Task: estimate the r²SCAN+rVV10 result for CuAu-ordered GaInSb2.
Answer: ρ 5.63 g/cm3, signed distance to the hull of all other phases (positive above) 18 meV atom⁻¹ and cohesive energy per atom 2.99 eV/atom

Q: What does r²SCAN+U give for the cesium vanadium oxide Cs2V5O13 (I4mm)?
A: The ρ is 3.38 g/cm3 and the signed distance to the hull of all other phases (positive above) is -2 meV atom⁻¹.
Measurements on it find a density of 3.39 g/cm³ (tetragonal).

Q: What does r2SCAN meta-GGA give for MnZr23N12 (Pmm2) (no spin)?
A: The ρ is 6.76 g/cm3, the cohesive energy per atom is 6.61 eV/atom and the DOS(E_F) is 0.424 per eV per atom.

Q: What does r2SCAN meta-GGA give for intermetallic Ni6CuZn3 (P21/m)?
A: The ρ is 9.05 g/cm3, the signed distance to the hull of all other phases (positive above) is 42 meV atom⁻¹, the cohesive energy per atom is 3.73 eV/atom and the DOS(E_F) is 0.63 per eV per atom.

Q: What does r2SCAN meta-GGA give for the yttrium zirconium silicide Y2Zr3Si4 (P21/c)?
A: The ρ is 5.15 g/cm3, the signed distance to the hull of all other phases (positive above) is -27 meV atom⁻¹, the cohesive energy per atom is 5.83 eV/atom and the DOS(E_F) is 0.61 per eV per atom.

Q: What does r²SCAN+U+rVV10 give for orthorhombic perovskite CrO3Sc?
A: The ρ is 4.87 g/cm3 and the signed distance to the hull of all other phases (positive above) is 13 meV atom⁻¹.

Task: estimate the r2SCAN meta-GGA result for intermetallic HfPt12Pb3 (P4/mmm).
Answer: ρ 19.29 g/cm3, signed distance to the hull of all other phases (positive above) 42 meV atom⁻¹, cohesive energy per atom 5.58 eV/atom and DOS(E_F) 0.25 per eV per atom

Q: What does r2SCAN meta-GGA give for intermetallic TiPt2Cu (I4/mmm)?
A: The ρ is 14.63 g/cm3, the signed distance to the hull of all other phases (positive above) is -80 meV atom⁻¹, the cohesive energy per atom is 5.81 eV/atom and the DOS(E_F) is 0.43 per eV per atom.